DFT results

Within DFT-HSE06, Ge on Al's site in InAlP2 (P-4m2) (remark: a charge may not be stable; this method missed its lab check on levels) is found to have a spectral width of the emission at room temperature (h⁺ capture, initial q = 0) of 0.30 eV. Within DFT-PBEsol, Ta-site Zr at an edge dislocation with b ∥ ⟨100⟩ in Ta (Im-3m) (slip vector ⟨100⟩ on (011), line sense along ⟨011⟩, one defect per 9.3 Å of dislocation length) (remark: the same calculation in r2SCAN missed its lab check) is found to have an Eb to the dislocation, positive if attractive of 1.23 eV. The Mg–Cl complex (MgGa–ClO) in monoclinic Ga2O3 (charge +1, spin 1/2, on the O site with 3 Ga at a mean 1.91 Å and the Ga site with 6 O at a mean 2.00 Å, about C1 symmetry, nucleus: Cl with 2 Ga at 2.24 to 2.40 Å and 1 Mg at 2.40 Å, part of the defect, 3.14 Å from the atom with the most spin) was studied in DFT-HSE06 (remark: the isotropic part lacks core polarization; in a test radical the isotropic part was over 25% off the all-electron value), where its ³⁵Cl principal hyperfine coupling constant of smallest magnitude equals -0.61 MHz, its chlorine-35 hyperfine interaction principal value of second-largest magnitude equals -1.11 MHz and its chlorine-35 hyperfine interaction principal value of greatest magnitude equals -1.15 MHz. The etch step (*O)2SiF2 + HF(g) → (*O)SiF3 + *OH (HF breaking the Si-O back bond; once the site has reacted with 2 HF) on bare α-quartz SiO2(0001), closed by siloxane bridges (1.44 nm² cell) was studied in HSE06-D3(BJ)//r²SCAN+rVV10 (remark: one edge is a state of the slab's back), where its calculated energy gap Eg of the thin slab with its surface states prior to the reaction equals 7.52 eV, its highest occupied level of the slab relative to the vacuum level before reaction equals -9.76 eV, its energy of the lowest unoccupied state of the initial slab, referenced to vacuum equals -2.25 eV, its calculated transition-state bandgap of the thin slab with surface states equals 7.57 eV and its calculated energy gap Eg of the thin slab with its surface states after reaction, before product desorption equals 7.47 eV. polar o-HfO2 with 12.5% of the cations replaced by Ti (polar-phase (111) in-plane lattice, ε∥ = -2%, this phase in its lowest-energy epitaxial orientation, single quasirandom Hf28Ti4O64 supercell) was studied in DFT-PBEsol (remark: not checked against measurements), where its pseudocubic lattice parameter, shortest axis equals 4.941 Å, its pseudocubic lattice parameter bpc, with apc ≤ bpc ≤ cpc equals 4.980 Å and its longest edge of the pseudocubic cell equals 5.158 Å. Within rev-vdW-DF2//r²SCAN+rVV10, the etch step CH3Cl(g) → CH3 (on 1 Al) + Cl (on 1 Al and 2 Ni) (CH3Cl breaking its C-Cl bond) on clean NiAl(110) surface (0.92 nm² supercell) (remark: not checked against measurements) is found to have an adsorption energy of the reactant in the initial state, negative when bound of -0.32 eV, a reaction energy relative to the separated reactants of -1.02 eV and an energy of the lowest-lying product found for the same dissociation relative to the separated reactants (connectivity may differ from that written) of -1.08 eV. Within DFT-PBEsol, bulk diffusion of Mg in Rh (remark: the same calculation in r2SCAN missed its lab check) is found to have a Mg–V pair migration energy (Rh sites) of 1.95 eV. Within DD-PBE0 on HSE06 geometries, the Zn–Cd complex (ZnGa–CdGa) in hexagonal GaN (-1 charge state, S = 1/2, symmetry close to C1) is found to have a sum of Cd atomic spin populations of 0.04 electrons, a sum of Ga atomic spin populations of -0.01 electrons, a sum of N atomic spin populations of 0.94 electrons and a sum of Zn atomic spin populations of 0.03 electrons. Within PBE0-D3(BJ)/SMD//B3LYP-D4, the oxidation of the Si-Ge bond in the SiGe cluster model SiH(GeH3)(SiH3)-GeH3 by aqueous peracetic acid (3 extra explicit H2O, [etchant] = 1 M, multistep oxidation, not the lowest path found) (remark: this method missed its lab check; rough, as a constrained structure stands in for a saddle; ωB97M-V's barriers for Ge and SiGe are far above those from measured etch rates) is found to have an activation free energy at 25 °C (largest rise from the reactants or any earlier minimum) of 108.2 kJ/mol. Ni incorporated on the La sublattice (NiLa) in hexagonal La2O3 (P-3m1) (charge 0, spin 3/2, about C3v symmetry, nucleus: O with 1 Ni at 1.94 Å and 3 La at 2.35 Å, 1.94 Å from the atom with the most spin) was studied in r²SCAN on HSE06 geometries (remark: in a test radical the isotropic part was over 25% off the all-electron value), where its isotropic ¹⁷O hyperfine constant A_iso equals -19.5 MHz and its A_dip(¹⁷O) (A∥ = A_iso + 2A_dip) equals -8.36 MHz. Within DD-PBE0 on HSE06 geometries, Ir incorporated on the Ga sublattice (IrGa) in zinc-blende GaAs (F-43m) (charge 0, spin 1, about Cs symmetry, nucleus: Ga with 4 As at 2.45 to 2.49 Å, 3.99 Å from the atom with the most spin, mean of 2 alike) (remark: the ground state is unsure) is found to have a Voronoi atomic spin population ρ of 0.017 electrons. Within DFT-r2SCAN, Li diffusing by the vacancy mechanism in Ni2Si (Pnma) (substitutional on the Ni site, paired with a Ni vacancy, b < a < c setting) (remark: this method missed its lab check) is found to have an activation energy of diffusion at a fixed vacancy concentration of 1.28 eV.